Simulation summary

Crystal	Space group	System	Method	Remark	Result
Mg2CoV2O8	Cmce	-	PBE+U	-	formation energy from the elements -2.49 eV/atom
Cd6SSe2Te3	Cm	-0.75% isotropic strain within the (001) plane	PBE	-	strain-induced change in total energy 0.650 meV per atom; avg. in-plane stress (+ = tension) -0.414 GPa
hcp Cd	P63/mmc	at 4.5 GPa	PBEsol	doubtful: the cell may not be fully relaxed	near-Fermi-level density of states (DOS, window half-width ≈ 0.2 eV) 0.289 states/eV per atom; average v_F 11.45 10⁵ m/s
AgHgIn6	P-6m2	-1.5% isotropic strain within the (0001) plane	revPBE	-	near-Fermi-level density of states (DOS, window half-width ≈ 0.2 eV) 0.418 states/eV per atom
InBi (indium bismuthide)	P4/nmm	-	MACE-MPA-0 (machine-learned potential)	-	G_VRH 10.97 GPa; E_VRH 28.11 GPa; elastic stiffness c11 40.37 GPa; elastic stiffness c12 23.47 GPa; elastic stiffness c13 16.71 GPa; elastic stiffness c33 19.60 GPa
AgBi2S3Br	P2_1/m	-	HSE06	-	calculated E_g (direct) 1.991 eV
TiNbO4	Cmmm	-	r2SCAN	doubtful: it includes the strain energy of another functional's geometry	formation energy from the elements -3.09 eV/atom
CaCdOTe	Cmcm	in the SrCdOTe lattice	rev-vdW-DF2	-	calculated bandgap energy 0.00 eV
Pd3Bi2AlI2	I-4m2	-	LDA	-	formation energy from the elements -0.46 eV/atom
Sc3BSn	Pm-3m	uniaxially strained by +2% along [111], zero transverse strain	PBE	-	strain-induced change in total energy 3.871 meV per atom; uniaxial stress (tension positive) 3.105 GPa
SnGeSi2O8	P1	+1% isotropic strain within the (001) plane	PBE	-	calculated E_g (direct) 3.094 eV
Mg2SnGeO6	R3	+1% uniaxial strain along [11-20]	rigid-ion Morse (force field)	-	strain-induced change in total energy 0.868 meV per atom; uniaxial stress (tension positive) 2.559 GPa
Nb2Ru4CuAl3	Amm2	-	r2SCAN	-	cell volume per atom 14.3 Å³/atom
LuNi2B2C	I4/mmm	+1.5% uniaxial strain along [110]	PBEsol	-	cell volume per atom 10.3 Å³/atom
Cu2CdZnO4	P4/mmm	-	PBE	-	near-Fermi-level density of states (DOS, window half-width ≈ 0.2 eV) 0.517 states/eV per atom
K3LiO2	Pn-3m	under 8 GPa pressure	r2SCAN	-	cell volume per atom 16.5 Å³/atom
Ti2HfMoC4	C2/m	+2.4% uniaxial strain along [010], other dimensions held	PBEsol	-	near-Fermi-level density of states (DOS, window half-width ≈ 0.2 eV) 0.325 states/eV per atom; strain-induced change in total energy 9.703 meV per atom; uniaxial stress (tension positive) 12.27 GPa
Pb2Zn2S3Se	P3m1	-	HSE06	-	calculated E_g (direct) 1.825 eV
BePbCTe	I2_12_12_1	-	PBE	doubtful: it includes the strain energy of another functional's geometry	formation energy from the elements 0.58 eV/atom
In6P2As3Sb	P3m1	-	SCAN	-	near-Fermi-level density of states (DOS, window half-width ≈ 0.4 eV) 0.425 states/eV per atom
ScPb2NbO6	Amm2	-1.5% isotropic strain within the (001) plane	PET-OMAD-S (machine-learned potential)	-	strain-induced change in total energy 4.630 meV per atom; avg. in-plane stress (+ = tension) -3.683 GPa
Ta2SnS6	C2/m	-	LDA	doubtful: it includes the strain energy of another functional's geometry	formation energy from the elements -0.92 eV/atom
CuAu-ordered GaAlN2	-	uniaxial strain ∥ [001]: -3%	GW (G0W0 from PBE)	-	calculated bandgap energy 4.41 eV
LiTaTeO6	Imma	on the lattice of LiBiTeO6	AM05	-	calculated E_g (direct) 2.716 eV